According to ωB97M-V/SMD//B3LYP-D4 with no outer waters and a literature proton hydration energy, the dissociation of aqueous [Co(C2H3N3)2(H2O)4]²⁺ into [Co(C2H2N3)(C2H3N3)(H2O)4]⁺ and H⁺ (ligand, in any protonation state: 1,2,4-triazole) (remark: this method missed its lab check; the method's mean absolute error on like measurements is 4.1 log units) has a pKa (25 °C) of 4.9 and a standard reaction free energy ΔG° at 25 °C of 27.8 kJ/mol.